First-principles data

- gas-phase addition pathway from CrO$_{2}$Cl$_{2}$ + H$_{2}$O to CrO(OH)$_{2}$Cl$_{2}$: transition-state theory with Eckart tunneling on r2SCAN-D4//ωB97X-D3(BJ) (remark: not checked against measurements; may be far slower at low pressure) base-10 logarithm of the limiting high-pressure rate constant k$_{∞}$ in cm³ molecule⁻¹ s⁻¹ at 100 °C -28.6, base-10 logarithm of the limiting high-pressure rate constant k$_{∞}$ in cm³ molecule⁻¹ s⁻¹ at 200 °C -25.5, base-10 logarithm of the limiting high-pressure rate constant k$_{∞}$ in cm³ molecule⁻¹ s⁻¹ at 300 °C -23.5, base-10 logarithm of the limiting high-pressure rate constant k$_{∞}$ in cm³ molecule⁻¹ s⁻¹ at 400 °C -22.0
- zinc-blende SiGe, substitutional C on the Si site neighboring a Si-site vacancy, ordered-alloy cell, N↑ − N↓ equivalent to 1 μB with defect charge +1 and 0 μB with defect charge 0: r2SCAN meta-GGA (remark: the same atoms are lower as another defect; the spin is unsure; may be a broken-symmetry spin state; one charge would lose its carrier to a band; such values missed their lab check) relaxation energy in charge state +1, from the equilibrium geometry of charge state 0 0.06 eV, S$_{HR}$ in charge state +1, from the geometry of charge state 0 7.3, effective phonon energy at charge +1, +1/0 configuration coordinate 8 meV, relaxation energy in charge state 0, from the equilibrium geometry of charge state +1 0.07 eV, S$_{HR}$ in charge state 0, from the geometry of charge state +1 10, effective phonon energy at charge 0, +1/0 configuration coordinate 7 meV
- the reaction Ru(acac)* → Ru* + acac* on Al-terminated RuAl(100), acac: acetylacetonate: harmonic transition-state theory on r2SCAN+rVV10//rev-vdW-DF2 (remark: the same calculation in rev-vdW-DF2 missed its lab check on barriers; no saddle, and the path may rise further) log10 k$_{fwd}$ (s⁻¹) at 200 °C 5.7, log10 k$_{fwd}$ (s⁻¹) at 300 °C 7.0, log10 k$_{fwd}$ (s⁻¹) at 400 °C 7.8
- amorphous InGaZnO$_{4}$ (a-InGaZnO$_{4}$), O atom (neighbours Zn at 1.94 Å (which has 4 O), Zn at 2.04 Å (4 O), In at 2.16 Å (5 O), In at 2.17 Å (6 O); 3.98 Å from the defect) at an O vacancy (charge 0; the missing O was bonded to 1 In, 1 Ga and 1 Zn; nearest metals Zn at 1.6 Å, Ga at 1.9 Å, In at 1.9 Å, Ga at 2.6 Å and Ga at 3.0 Å): LAK ΔSCF on r2SCAN geometries (remark: not checked against measurements; a learned potential made the glass) O 1s chemical shift in binding energy, referenced to the average of all O sites in the defect-free film -0.82 eV
- vacuum-separated HfO$_{2}$ (101) slab containing 5 cation planes and constructed from the tetragonal structure (space group P42/nmc), indexed with a = 3.6 Å, b = 3.6 Å, c = 5.2 Å, coverage of 3 HCl per 45 Å² on each surface: r2SCAN+rVV10 (remark: not checked against measurements; it may have no barrier to the lower form; only metastable) mean Bader charge of the cations in cation layer 1, counted inward from the surface and averaged over the two faces 2.65 e, mean Bader charge of the cations in cation layer 2, counted inward from the surface and averaged over the two faces 2.67 e, mean Bader charge of the cations in cation layer 3, counted inward from the surface and averaged over the two faces 2.67 e
- gas-phase reaction Al(CH3)3 + SiH3OSiOSiH3 → Al(Si(CH3)(OSiH3)2)(CH3)2, second reactant: a molecular model of a twofold Si, which is a silylene; surface modeled: silica: PBE0-D3(BJ)//ωB97X-D3(BJ) (remark: not checked against measurements; the new group bends back onto the metal, which a surface may not allow) enthalpy of reaction at 298 K -153.2 kJ mol⁻¹
- one CO molecule on free-standing pristine graphene, physisorbed: r2SCAN+rVV10 perpendicular distance d of the centre of mass from the sheet's central plane 3.17 Å, angle between the line from the molecule's O to its C and the normal that points away from the sheet 91 degrees, net molecular charge (Bader) -0.01 e, shortest distance from the molecule's C to the sheet's C 3.23 Å, distance between the closest pair of molecule O and sheet C atoms 3.36 Å, O-C bond length in the molecule 1.136 Å
- fluorinated α-Al$_{2}$O$_{3}$(0001), θ(F) = 15.3 nm⁻², ligand transfer F* + GeCl4 → Cl* + GeFCl3, which hands Cl to a top Al atom (originally bonded to 3 O and 3 F), 1.37 nm^2 surface supercell: HSE06-D3(BJ)//r2SCAN+rVV10 (remark: not checked against measurements; a surface atom is also pulled from its site) energy of the adsorbed product state with respect to the separated reactants 2.14 eV
- Ir(acac)3 adsorbed on Ir(111) precovered with 15.5 Si per nm², 1.61 nm² cell, acac: acetylacetonate: RPBE//rev-vdW-DF2 (remark: the same calculation in rev-vdW-DF2 missed its lab check on clean surfaces; it binds differently on the clean surface) adsorption energy relative to that on the clean surface (positive = destabilized) -1.28 eV
- amorphous Ga-Zn oxide (Ga:Zn = 5:1), Ga atom (neighbours O at 1.87, 1.89, 1.89 and 1.96 Å; H at 1.74 Å; nearest metal Ga at 2.87 Å; 1.74 Å from the defect) at an O vacancy holding one H (charge 0; as H on metal; the missing O was bonded to 3 Ga; nearest metals Ga at 1.6 Å, Ga at 1.8 Å, Ga at 2.3 Å, Ga at 3.4 Å and Ga at 3.5 Å): HSE06 on r2SCAN geometries (remark: not checked against measurements; a learned potential made the glass; this method's Ga and In couplings were 30 to 70% too small in two measured radicals; the isotropic part lacks core polarization; this form is never the stable one in HSE06) isotropic hyperfine parameter for ⁶⁹Ga 199 MHz, principal value of A(⁶⁹Ga) with the smallest magnitude 188 MHz, intermediate-magnitude principal component of the gallium-69 hyperfine interaction 189 MHz, ⁶⁹Ga hyperfine principal value (largest in magnitude) 220 MHz
- gas-phase dissociation GaCl(NH3)⁻ (in loosely held pieces) → Ga(NH3)⁻ (as loosely held pieces) + Cl: ωB97M-V//ωB97X-D3(BJ) (remark: not checked against measurements; the ion is at best metastable; a dipole-bound anion wouldn't show in this basis) 0 K dissociation energy 4.76 eV
- the reaction Al(CH3)2Cl* → Al(CH3)2* + Cl* on Rh(211): harmonic transition-state theory on r2SCAN+rVV10//rev-vdW-DF2 (remark: the same calculation in rev-vdW-DF2 missed its lab check on barriers; it probably has a faster way to split; the slab's lower magnetic state isn't used) log10 k$_{fwd}$ (s⁻¹) at 200 °C 11.4, log10 k$_{fwd}$ (s⁻¹) at 300 °C 11.6, log10 k$_{fwd}$ (s⁻¹) at 400 °C 11.6, log10 of the backward rate constant in site⁻¹ s⁻¹ at 300 °C and unit coverages 6.6, log₁₀ of the surface reaction probability per collision from the gas phase at 300 °C 0.0
- amorphous phase of In-Ga-Zn-O with 2:1:3 cation stoichiometry, Zn atom (bonded to 3 O; to 4 O without the defect; 1.68 Å from the defect) at an O vacancy (charge 0; the missing O was bonded to 2 In and 1 Zn; nearest metals Zn at 1.7 Å, In at 1.9 Å, In at 2.1 Å, In at 3.3 Å and Zn at 3.5 Å): HSE06 on r2SCAN geometries (remark: such values missed their lab check; a learned potential made the glass; it may ionize in a larger cell) ⁶⁷Zn quadrupole coupling C_Q (eQV_zz/h) -21.3 MHz
- gas-phase reaction TaCl4I → TaCl4 + I: CCSD(T)//PBE0-D3(BJ) bond dissociation enthalpy at 298 K 207.4 kJ mol⁻¹
- the 180° domain wall on (110) in tetragonal BaTiO3, with a and b clamped to SrTiO3: r2SCAN+rVV10 mean Ba bond length inside a domain 2.825 Å, mean Ti bond length inside a domain 2.001 Å, Ba mean bond length (domain wall) 2.824 Å, Ti mean bond length (domain wall) 2.000 Å, mean Ba bond length at the transition state for domain-wall motion 2.823 Å, mean Ti bond length at the transition state for domain-wall motion 1.998 Å
- amorphous indium-zinc oxide (1:3 In:Zn), O atom (of a hydroxyl; neighbours Zn at 2.00 Å (which has 4 O), Zn at 2.17 Å (4 O), In at 2.33 Å (4 O); H at 0.977 Å; 0.98 Å from the defect) at interstitial H (charge -1; as a hydroxyl; nearest metals Zn at 2.4 Å, Zn at 2.5 Å, Zn at 2.6 Å, Zn at 2.6 Å and Zn at 2.7 Å): r2SCAN meta-GGA (remark: such values missed their lab check; a learned potential made the glass; it may ionize in a larger cell; metals trap two of the electrons, and in HSE06 such forms are almost never as stable as charge +1) oxygen-17 quadrupolar coupling C_Q -5.69 MHz, quadrupolar asymmetry parameter η$_{Q}$ 0.41
- InF$_{3}$(01$\bar{1}$2), reaction In(C2H5)* + F* + Zn(C2H5)2(g) → In(C2H5)2* + ZnF(C2H5)(g) at a top In atom (originally bonded to 6 F), 1.17 nm^2 surface supercell: ωB97M-V//r2SCAN+rVV10 (remark: not checked against measurements; a state may be metastable) reaction energy ΔE for taking up the ligand 0.81 eV
- an intermediate of the gas-phase ligand exchange Al(CH3CH(CH3)O)(CH3)2 + AlCl3 → Al(CH3CH(CH3)O)(CH3)Cl + Al(CH3)Cl2, singlet, with both the old and the new bonds: r2SCAN-D4//ωB97X-D3(BJ) (remark: not checked against measurements) H(298 K) − ΣH(free reactants, 298 K) -121.3 kJ mol⁻¹
- diamond cubic Si (Fd$\bar{3}$m, cubic), substitutional Au atom, charge 0, spin 1/2, about C1 symmetry, nucleus: Si with 4 Si at 2.35 to 2.36 Å, 3.81 Å from the atom with the most spin: DD-PBE0 on HSE06 geometries (remark: not the lowest state that a search found; the ground state is unsure) ∫(ρ↑ − ρ↓) dV over the atom's Voronoi cell 0.033 electrons
- RhAl (Pm$\bar{3}$m, cubic), nitrogen trapped by the aluminum vacancy, N coordinated by 4 Al and 1 Rh, one Rh displaced from its site onto the Al sublattice, vacancy formation energy included, N referenced to N$_{2}$ gas and removed Al to elemental Al: r2SCAN+rVV10 on rescaled r2SCAN geometries (remark: not checked against measurements) solution energy without ZPE correction 4.81 eV, solution energy including r2SCAN zero-point energy 4.83 eV
- single gas-phase pair of neutral Ne and Y atoms, lowest state identified, spin-unrestricted SCF: scalar-relativistic r2SCAN ⟨S**2⟩ at r = 1.8 Å 0.83, ⟨S**2⟩ at r = 2 Å 0.89, ⟨S**2⟩ at r = 2.2 Å 1.20, ⟨S**2⟩ at r = 2.4 Å 1.21, ⟨S**2⟩ at r = 2.6 Å 1.21, ⟨S**2⟩ at r = 2.8 Å 1.21
- amorphous SiBCN containing 8 atomic percent hydrogen (modeled as Si$_{28}$B$_{24}$N$_{54}$C$_{8}$H$_{10}$), reaction B-N + NH3 → B-NH2 + H-N of one molecule with one B-N bond, avg. over 3 typical bond sites: rev-vdW-DF2 on r2SCAN+rVV10 geometries (remark: barely checked against measurements; the glass is a bond-switching model; this glass's gap and easiest reactions may be those of defects; probably about 0.2 eV too low, to judge by coupled cluster on molecules; at some sites the attacked bond doesn't fully break) transition-state energy relative to the gas-phase molecule and pristine glass 1.68 eV
- bare W(110), (cyclopentadienyl)tris(dimethylamido)hafnium adsorbed on a full inhibitor layer of octylphosphonic acid (bound by OctPO3H2 → PC8H18O3* + ½ H2; 5.4 per nm²), 1.48 nm² cell, gas at 10 Pa: transition-state theory on rev-vdW-DF2//r2SCAN+rVV10 (remark: not checked against measurements; with estimated vibrations) log10 of the fractional coverage of physisorbed or chemisorbed intact molecules in equilibrium with the gas at 250 °C, not counting reactions -11.0
- wurtzite ZnO, substitutional N on the O site neighboring an O-site vacancy, charge 0, spin 1/2, about Cs symmetry, nucleus: O with 4 Zn at 1.94 to 1.99 Å, 1.94 Å from the atom with the most spin, mean of 2 alike, the lower in isotropic coupling's size of 2 such: HSE06 hybrid DFT (remark: this charge is never the stable one) ¹⁷O principal hyperfine coupling constant (smallest in magnitude) -11.7 MHz, ¹⁷O principal hyperfine coupling constant (middle by magnitude) -11.8 MHz, ¹⁷O principal hyperfine coupling constant (largest in magnitude) -21.7 MHz, core-polarisation term of the isotropic ¹⁷O HFCC 2.48 MHz
- β-Si3N4(0001) with 6.0 F and 6.0 NH per nm², O atom (in C4H12HfO4; bonded to C and Hf; accepting an H bond from N) of reacted Hf(OMe)4 (turned into C4H12FHfO4 (with F from the slab, on Si)), adsorbed at a surface density of 0.67 × 10¹⁴ per cm²: r2SCAN ΔSCF on r2SCAN+rVV10 geometries (remark: not checked against measurements; other products may be lower) O 1s core-level shift with respect to O bound to C and Hf in gaseous hafnium tetramethoxide -0.34 eV, initial-state part of the O 1s shift (relative to O bonded to C and Hf in gaseous Hf(OMe)4) 0.61 eV, final-state (screening) part of the O 1s shift (relative to O bonded to C and Hf in gaseous Hf(OMe)4) -0.95 eV
- gas-phase reaction SiF3(NHtBu) → SiF3(NH2) + Me2C=CH2: CCSD(T)//PBE0-D3(BJ) (remark: not checked against measurements) one-step activation enthalpy at 298 K 289.3 kJ mol⁻¹
- V_O near the nitrided SiO$_{2}$/polar-face 4H-SiC interface, 3.0 Å into the amorphous SiO2 from interface 1, the Si face, (0001), of 4H-SiC against nitrided SiO2, at a site bonded to 2 Si, Fermi level at the VBM of 4H-SiC, against O2 molecules: HSE06 hybrid DFT (remark: one site in one model; not checked against measurements) formation energy, charge state +1 4.06 eV, formation energy, charge state 0 4.51 eV
- body-centered cubic Nb, V$_{\mathrm{Nb}}$-mediated Si$_{\mathrm{Nb}}$ diffusion, path: the lowest for long-range travel: r2SCAN meta-GGA (remark: an unconfirmed saddle; the same calculation in PBEsol missed its lab check) ΔV$_{m}$ (> 0 if the migration barrier rises under compression) 2.6 Å³, lowest slope of migration energy vs. tensile biaxial strain in the (110) plane among hop orientations -26 meV/%, strain derivative of the migration barrier for biaxial strain in the (110) plane (tensile positive), maximum over orientations 0 meV/%, change in migration barrier per unit tensile strain, uniaxial stress along [100] -8 meV/%
- GaAs(110) surface carrying 1.5 adsorbed chlorine atoms per nm², with no adsorbates beforehand, removal of one surface atom as GaCl(g), 1.35 nm^2 surface supercell: r2SCAN+rVV10 (remark: not checked against measurements; an upper bound) lowest removal energy found among the sites, with any ligands supplied by the surface 2.71 eV
- bare Co(0001), Mo atom (in MoO2; bonded to 2 O, and to 3 Co of the surface) of the adsorbed product of the step MoO2Cl* → MoO2* + Cl* (earlier: MoO2Cl2 dissociates at its bond to Cl), coverage 1.19 per nm²: r2SCAN on r2SCAN+rVV10 geometries (remark: the product may have lower forms) Q$_{Bader}$ of Mo (ground state) 1.51 e, q$_{Bader}$(Mo) with the core hole (hole charge included) 1.11 e, Mo atomic spin moment (ground state) -0.09 Bohr magnetons, local spin magnetic moment on Mo in the core-hole state 0.66 Bohr magnetons, gain in QTAIM electron population of the adsorbate due to the core hole (exaggerates the charge transfer) 1.21
- a Ge vacancy near the interface of pseudomorphic Si0.5Ge0.5 on Si(001), 2.1 Å into the Si0.5Ge0.5 from interface 1, at a site bonded to 2 Ge + 2 Si: HSE06 hybrid DFT (remark: one site in one model; this method missed its lab check) Fermi contact coupling of 73Ge at the atom carrying the most spin, charge state -1 -183.2 MHz
- gaseous Mo(NH2)4, name: tetraamidomolybdenum: PBE0-D3(BJ)//ωB97X-D3(BJ) (remark: not checked against measurements; a ground state's spin is unsure) EA_ad -0.09 eV, anion vertical electron detachment energy (VEDE) 0.55 eV